Computed values

AgRuO4 (P-1, No. 2) by HSE06 => density of states within about 0.4 eV of the Fermi energy 0.254 states/eV per atom
SrCu3 (R-3m), Ag substituting for Cu (site 1 of 2), 1 in 24 by PBEsol => density of states within about 0.4 eV of the Fermi energy 0.399 states/eV per atom
NiVSrAs2 (I-4m2, No. 119) by r²SCAN => density of states within about 0.4 eV of the Fermi energy 0.484 states/eV per atom, spin polarization near EF 40.25 %, highest spin moment of any atom 1.547 μ_B
Ga2Cu3Sc (P63/mmc, No. 194), Mn_Sc, 1 in 6 by r2SCAN+rVV10 => density of states within about 0.4 eV of the Fermi energy 0.354 states/eV per atom, spin polarization near EF -0.47 %, net spin magnetisation per cell 4.018 μ_B, highest spin moment of any atom 4.161 μ_B
GaIr3Y2 (P63/mmc, No. 194), V_Y^{0}, 36-atom cell by BEEF-vdW => density of states within about 0.4 eV of the Fermi energy 0.719 states/eV per atom
Pt3Fe (P4/mmm, No. 123) by r²SCAN => density of states within about 0.4 eV of the Fermi energy 0.712 states/eV per atom, highest spin moment of any atom 3.535 μ_B [experimental value: Pt3Fe (Cu3Au type, Pm-3m): ordered moment 3.3 μB (for Fe, 0 K, saturation moment)]
Zn2Ca2Sr3Ba5 (Imm2, No. 44) by LDA => density of states within about 0.4 eV of the Fermi energy 1.174 states/eV per atom, ΔE_mix vs. P4/mmm Ba4CaZn and P4/mmm Sr4CaZn 0.189 meV atom⁻¹
Y7Pd2Se2 (Imm2), neutral Pd vacancy, 33-atom cell by HSE12s => density of states within about 0.4 eV of the Fermi energy 0.761 states/eV per atom
Ga4BiTi7N4 (Cm, No. 8), close pair by r²SCAN => density of states within about 0.4 eV of the Fermi energy 0.443 states/eV per atom, pair association energy (negative favors association) -3.239 eV
In5PtZr (P4/mmm, No. 123), Pd_Pt, 1 in 4 by r²SCAN => density of states within about 0.4 eV of the Fermi energy 0.430 states/eV per atom
fcc copper by PBEsol => density of states within about 0.4 eV of the Fermi energy 0.298 states/eV per atom
La8SiBi5 (I-4, No. 82), O_i^{0}, 28-atom cell by r2SCAN+D3(BJ)-ATM => density of states within about 0.4 eV of the Fermi energy 0.775 states/eV per atom
YbRhIn5 (P4/mmm), neutral Rh vacancy, 28-atom cell by PBEsol (remark: doubtful: the average over energy may be far from the value at the Fermi level itself, and can even change the other way) => density of states within about 0.4 eV of the Fermi energy 1.321 states/eV per atom
BiScSe (P4/nmm, No. 129) by HSEsol => density of states within about 0.4 eV of the Fermi energy 0.431 states/eV per atom
InPt2Mg (P4/mmm, No. 123), Hg_In, 1 in 8 by AM05 => density of states within about 0.4 eV of the Fermi energy 0.276 states/eV per atom
Pt5S2Se6Te2 (Cm), neutral Pt vacancy (next to 2 S, 3 Se and 1 Te), 30-atom cell by LDA => density of states within about 0.4 eV of the Fermi energy 0.349 states/eV per atom